{"compound": "Bi₂Sb₂Se₃Te₃", "space_group": "#8", "method": "PBE+D3(BJ)", "unit-cell parameter a [angstrom]": 19.62, "unit-cell edge length b [angstrom]": 4.211, "c lattice constant [angstrom]": 7.290, "ρ_calc [g/cm3]": 7.119, "average nearest-neighbor distance [angstrom]": 2.923, "interaxial angle β in the conventional cell [degrees]": 97.14}
{"compound": "Heusler MnNi2Sb", "space_group": "Fm-3m", "system": "Pd substituting for Ni, 1 in 16", "method": "DFT-PBEsol", "unit-cell parameter a [angstrom]": 5.996, "mean dopant-site bond length (CN = 8) [angstrom]": 2.662, "volumetric strain based on volume per atom [%]": 1.381}
{"compound": "NbNO", "space_group": "I41md", "method": "DFT-PBE", "unit-cell parameter a [angstrom]": 3.933, "c lattice constant [angstrom]": 10.38, "ρ_calc [g/cm3]": 5.085, "average nearest-neighbor distance [angstrom]": 1.939, "minimum interatomic distance [angstrom]": 1.922}
{"compound": "TlGaSSe", "system": "sheet", "method": "DFT-PBE", "unit-cell parameter a [angstrom]": 3.893, "vertical distance between the top and bottom atoms [angstrom]": 5.100}
{"compound": "Sn₂CGe", "space_group": "#115", "system": "tin-site antimony (SbSn), substitution level 1/16", "method": "DFT-r2SCAN", "unit-cell parameter a [angstrom]": 3.946, "c lattice constant [angstrom]": 5.645, "mean dopant-site bond length (CN = 4) [angstrom]": 2.444, "volumetric strain based on volume per atom [%]": 0.434}
{"compound": "ordered Sn₀.₂Si₀.₈C", "space_group": "#119", "system": "tin-site antimony (SbSn), substitution level 1/5", "method": "DFT-PBE", "unit-cell parameter a [angstrom]": 3.187, "c lattice constant [angstrom]": 22.68, "mean dopant-site bond length (CN = 4) [angstrom]": 2.109, "volumetric strain based on volume per atom [%]": -0.125}
{"compound": "TaW", "space_group": "Cmmm", "method": "DFT-PBE", "unit-cell parameter a [angstrom]": 3.240, "unit-cell edge length b [angstrom]": 4.620, "c lattice constant [angstrom]": 4.546, "ρ_calc [g/cm3]": 17.80, "average nearest-neighbor distance [angstrom]": 2.791, "minimum interatomic distance [angstrom]": 2.791}
{"compound": "CoNi₃Si₈", "space_group": "#166", "system": "silicon-site arsenic (AsSi) (site 3 of 4), doped with 4.17% arsenic", "method": "DFT-PBE", "unit-cell parameter a [angstrom]": 3.840, "c lattice constant [angstrom]": 37.67, "mean dopant-site bond length (CN = 4) [angstrom]": 2.399, "volumetric strain based on volume per atom [%]": 1.273}